Calculated properties

## TlSb₄F₁₃ (space group I4̄, no. 82)
r2SCAN shifted to the HSE06 gap results
direct absorption onset at α = 1 μm⁻¹: 6.30 eV
theoretical absorption onset relative to the band gap: 0.27 eV
direct absorption onset at α = 10 μm⁻¹: 6.34 eV
direct absorption coefficient at 589 nm: 0.00 per μm
theoretical maximum power conversion efficiency of a 0.5 μm thick solar cell from direct absorption: 0.0 %

## IrSn₂ (space group Fm3̄m, no. 225)
DFT-r2SCAN results
bulk modulus: 129 GPa

## NaCa₂GaF₈ (space group Cmmm, no. 65)
r2SCAN shifted to the HSE06 gap results
direct absorption onset at α = 1 μm⁻¹: 8.73 eV
theoretical absorption onset relative to the band gap: 0.16 eV
direct absorption onset at α = 10 μm⁻¹: 9.43 eV
direct absorption coefficient at 589 nm: 0.00 per μm
theoretical maximum power conversion efficiency of a 0.5 μm thick solar cell from direct absorption: 0.0 %

## MnTi₂Te₆ (space group P3̄m1, no. 164)
r2SCAN+rVV10 results
DOS at EF with SOC: 0.49 per eV per atom

## PtSnSe₄ (space group C2/m, no. 12)
DFT-HSE06 results
theoretical minimum direct energy gap: 1.63 eV
bandgap calculated with spin–orbit coupling (SOC): 0.99 eV
theoretical lowest direct bandgap including spin-orbit interaction: 1.58 eV

## ordered CoTe₀.₅Se₁.₅ (space group C2/m, no. 12)
r2SCAN+rVV10 results
average interband contribution to Im(ε) in the 800–2500 nm range: 27

## Sc₂PdZn₅ (space group Cmcm, no. 63)
DFT-r2SCAN results
avg. Bader charge (Sc): 1.58 e
avg. Bader charge (Pd): -1.39 e
avg. Bader charge (Zn): -0.35 e

## Ba₂SrCaAu (space group P4/mmm, no. 123)
DFT-r2SCAN results
wavelength at the reflectance minimum: 400 nm
reflectivity at the dip: 43 %

## Ag2ZrF6 (space group P21/c)
DFT-r2SCAN results
avg. Bader charge (Ag): 0.82 e
avg. Bader charge (Zr): 2.87 e
avg. Bader charge (F): -0.75 e

## Ca₂ZrPd₉ (space group P4/mmm, no. 123)
DFT-r2SCAN results
cell volume per atom: 16.7 A^3/atom

## CaRh₂Ga₂B (space group P4/mmm, no. 123)
DFT-r2SCAN results
average atomic basin volume of calcium from Bader analysis: 13.6 Å^3
average atomic basin volume of rhodium from Bader analysis: 18.4 Å^3
average atomic basin volume of gallium from Bader analysis: 18.2 Å^3
average atomic basin volume of boron from Bader analysis: 9.1 Å^3

## Ca₂InSn₂ (space group P4/mbm, no. 127)
DFT-r2SCAN results
density of states at the Fermi level: 0.44 per eV per atom